According to LAK on r²SCAN geometries, an O atom (bonded to 2 In and 1 Ga; 3.19 Å from the defect) at interstitial H (charge +1; as a hydroxyl; nearest metals Ga at 2.5 Å, In at 2.8 Å, In at 2.9 Å, In at 3.0 Å and In at 3.0 Å) in a-InGaZnO4 (low density, 4.75 g/cc) (remark: such values missed their lab check; a learned potential made the glass; includes a lasting rearrangement of the glass) has a ¹⁷O quadrupole coupling constant (C_Q) of 4.34 MHz.